Simulation summary

compound & symmetry & system & method & remark & result \\
\hline
Ba3SiO5 & I4/mcm & Pt substituting for Si, 1 in 4 & PBEsol & - & cell spin magnetic moment 2 Bohr magnetons; largest atomic spin magnetic moment 0.621 Bohr magnetons \\
yttrium fluoroselenide & P4/nmm & neutral yttrium vacancy, 24-atom supercell & MS-B86bl & doubtful & cell spin magnetic moment 0.001 Bohr magnetons; largest atomic spin magnetic moment 0.001 Bohr magnetons \\
Ca₃SiO & Imma & chromium incorporated on the calcium sublattice (10-fold site), Cr doping level: 4.17% & Hartree-Fock & - & cell spin magnetic moment 4 Bohr magnetons; largest atomic spin magnetic moment 3.677 Bohr magnetons \\
SnInNi₆ & P4/mmm & neutral nickel vacancy (next to 8 Ni and 4 Sn), 32-atom supercell & PBEsol & doubtful & cell spin magnetic moment 2.043 Bohr magnetons \\
La2NiPtO6 & C2/m & Fe substituting for Ni, 1 in 4 & r2SCAN+rVV10 & not the ground state & cell spin magnetic moment 10 Bohr magnetons; largest atomic spin magnetic moment 3.596 Bohr magnetons \\
monoclinic indium niobate & - & iridium incorporated on the niobium sublattice, 1/4 substitution & PBEsol & - & cell spin magnetic moment 2 Bohr magnetons; largest atomic spin magnetic moment 0.853 Bohr magnetons \\
SnTiPb₂O₆ & R3 & indium incorporated on the lead sublattice (site 2 of 2), 1/8 substitution & r²SCAN & - & cell spin magnetic moment 1 Bohr magnetons; largest atomic spin magnetic moment 0.228 Bohr magnetons \\
SrBaTe₂ & R3m & neutral strontium vacancy, 28-atom supercell & r²SCAN & doubtful: the moment doesn't fit the electron count, so bands are partly filled on this k-mesh & cell spin magnetic moment 1.623 Bohr magnetons; largest atomic spin magnetic moment 0.234 Bohr magnetons \\
Y2S3 & Pnma & As substituting for S (5-fold site), 8.33% As & r2SCAN+D3(BJ)-ATM & - & cell spin magnetic moment 1 Bohr magnetons; largest atomic spin magnetic moment 0.470 Bohr magnetons \\
CuScCaSe₃ & Cmcm & nickel incorporated on the copper sublattice, 1/6 substitution & optB88-vdW & - & cell spin magnetic moment 0.988 Bohr magnetons; largest atomic spin magnetic moment 0.571 Bohr magnetons \\
SrGeBr₄ & C2 & lithium incorporated on the germanium sublattice, 1/6 substitution & rVV10 & - & cell spin magnetic moment 0.982 Bohr magnetons; largest atomic spin magnetic moment 0.164 Bohr magnetons \\
GaInF₆ & R3̄ & silicon incorporated on the indium sublattice, 1/4 substitution & GAM & doubtful & cell spin magnetic moment 0.407 Bohr magnetons; largest atomic spin magnetic moment 0.047 Bohr magnetons \\
BiSb₃Se₄Te₂ & - & phosphorus incorporated on the tellurium sublattice (next to 1 Bi and 5 Sb) in a sheet, 1/4 substitution & LAK & doubtful & cell spin magnetic moment 0.333 Bohr magnetons; largest atomic spin magnetic moment 0.064 Bohr magnetons \\
TlGeSbBr₆ & P312 & neutral copper interstitial, 27-atom supercell & r²SCAN & - & cell spin magnetic moment 1 Bohr magnetons; largest atomic spin magnetic moment 0.135 Bohr magnetons \\
stishovite (silica) & - & sodium incorporated on the silicon sublattice, Na doping level: 6.25% & r²SCAN & doubtful: the moment doesn't fit the electron count, so bands are partly filled on this k-mesh & cell spin magnetic moment 2.31 Bohr magnetons; largest atomic spin magnetic moment 0.276 Bohr magnetons \\
Fe₂Cs₄O₅ & C2/c & germanium incorporated on the iron sublattice, 1/8 substitution & r2SCAN+rVV10 & not the ground state & cell spin magnetic moment 34 Bohr magnetons; largest atomic spin magnetic moment 3.729 Bohr magnetons \\
Li₃HTeO₄ & P2₁/m & neutral tellurium vacancy, 36-atom supercell & LDA & - & cell spin magnetic moment 2 Bohr magnetons; largest atomic spin magnetic moment 0.713 Bohr magnetons \\
GdNaSe₂ & R3̄m & sulfur incorporated on the selenium sublattice, S doping level: 7.14% & PBE0-1/3 & - & cell spin magnetic moment 49 Bohr magnetons; largest atomic spin magnetic moment 7.036 Bohr magnetons \\
PtSrH₄ & Immm & neutral hydrogen vacancy, 36-atom supercell & HSE06 & doubtful & cell spin magnetic moment 1 Bohr magnetons \\
rock salt magnesium selenide & Fm3̄m & hafnium incorporated on the magnesium sublattice, 1/16 substitution & mTASK & - & cell spin magnetic moment 1.994 Bohr magnetons; largest atomic spin magnetic moment 1.307 Bohr magnetons \\
vacancy-ordered double perovskite cesium tellurium bromide & - & selenium incorporated on the bromine sublattice, 1/24 substitution & r²SCAN & - & cell spin magnetic moment 1 Bohr magnetons; largest atomic spin magnetic moment 0.259 Bohr magnetons \\
Zn₆CdMgSe₈ & P4̄m2 & neutral zinc vacancy (site 1 of 2), 32-atom supercell & vdW-DF2 & doubtful: the moment doesn't fit the electron count, so bands are partly filled on this k-mesh & cell spin magnetic moment 0.848 Bohr magnetons; largest atomic spin magnetic moment 0.167 Bohr magnetons \\
Zr₃S₂Se₄ & P3m1 & bromine incorporated on the selenium sublattice (site 4 of 4), 1/16 substitution & DD-RSH-CAM & doubtful & cell spin magnetic moment 0.500 Bohr magnetons; largest atomic spin magnetic moment 0.068 Bohr magnetons \\
orthorhombic-II hafnia & - & silver incorporated on the hafnium sublattice, Ag doping level: 12.5% & r²SCAN & - & cell spin magnetic moment 1 Bohr magnetons; largest atomic spin magnetic moment 0.270 Bohr magnetons \\
K₂Ca₂SbBi & P4mm & neutral potassium vacancy (next to 1 Sb), 24-atom supercell & PBEsol & doubtful: the moment doesn't fit the electron count, so bands are partly filled on this k-mesh & cell spin magnetic moment 0.747 Bohr magnetons; largest atomic spin magnetic moment 0.074 Bohr magnetons \\
In2Al3P2As3 & Cm & neutral Al-on-P antisite (next to 4 Al), 30-atom cell & PBEsol & doubtful & cell spin magnetic moment 0.235 Bohr magnetons; largest atomic spin magnetic moment 0.031 Bohr magnetons \\
magnesium sesquicarbide & C2/m & tungsten incorporated on the magnesium sublattice, 1/16 substitution & PBEsol & doubtful: the moment doesn't fit the electron count, so bands are partly filled on this k-mesh & cell spin magnetic moment 0.893 Bohr magnetons; largest atomic spin magnetic moment 0.388 Bohr magnetons \\
Pd9Ni2Te & P4/mmm & neutral Pd vacancy (site 4 of 4), 24-atom cell & HSE12 & doubtful & cell spin magnetic moment 10.28 Bohr magnetons \\
Ga₃N₂As & P6₃mc & neutral gallium vacancy (next to 3 N), 48-atom supercell & LAK & doubtful & cell spin magnetic moment 0.213 Bohr magnetons; largest atomic spin magnetic moment 0.156 Bohr magnetons \\
V₂TiBaO₈ & C2/m & neutral barium vacancy, 48-atom supercell & r2SCAN+D3(BJ) & - & cell spin magnetic moment 2 Bohr magnetons; largest atomic spin magnetic moment 0.173 Bohr magnetons \\
ilmenite-type lithium niobate & - & mercury incorporated on the lithium sublattice, 1/8 substitution & PBEsol & - & cell spin magnetic moment 0.971 Bohr magnetons; largest atomic spin magnetic moment 0.182 Bohr magnetons \\
BSF & P21/m & neutral F vacancy, 24-atom cell & optB86b-vdW+SOC & - & cell spin magnetic moment 0.999 Bohr magnetons; largest atomic spin magnetic moment 0.377 Bohr magnetons; maximum magnitude of the site-projected orbital moment 0.000 Bohr magnetons \\